Simulation summary

Formula & System & Method & Remark & Result \\
\hline
(111)-oriented Si surface capped with H atoms & reaction BCl3(g) + H* → BCl2* + HCl(g) (exchange with a surface group; the two bonds swap partners) at a surface Si atom, 1.15 nm² cell & HSE06-D3(BJ)//r²SCAN+rVV10 & not checked against measurements & activation barrier (from the adsorbed state) 1.56 eV; transition-state energy (relative to the separated reactants) 1.22 eV; reverse barrier (from the adsorbed products) 0.95 eV; overall barrier (largest rise from any state to a later one, desorption included) 1.56 eV \\
hydroxylated α-quartz SiO$_2$(0001) (9.7 geminal silanols/nm²) & etch step (*O)2SiF2 + CH2F2(g) → (*O)SiF3 + *OCH2F (CH2F2 breaking the Si-O back bond), 1.44 nm² cell & r²SCAN+rVV10 & this method missed its lab check on barriers; a lower path may exist & activation barrier (from the adsorbed state) 3.00 eV; transition-state energy (relative to the separated reactants) 2.61 eV; reverse barrier 1.41 eV \\
β-Si$_3$N$_4$(0001) with respective NH$_2$ and NH surface densities of 6.0 and 6.0 nm⁻² & reaction N-H* + SiH2(NEt2)2 → N-SiH(NEt2)2* + H2 (first ligand exchange), 1.50 nm² cell & HSE06-D3(BJ)//r²SCAN+rVV10 with a ωB97M-V cluster correction & r2SCAN+rVV10 missed its lab check on barriers & activation barrier (from the adsorbed state) 1.52 eV; transition-state energy (relative to the separated reactants) 0.77 eV; reverse barrier (from the adsorbed products) 1.90 eV; overall barrier (largest rise from any state to a later one, desorption included) 1.52 eV \\